Crystal  Symmetry  Theory  Remark  Formation energy per atom [eV per atom]
rhombohedral CrMn3Ge4  R3, No. 146  DFT-PBEsol  doubtful: it includes the strain energy of another functional's geometry  -0.1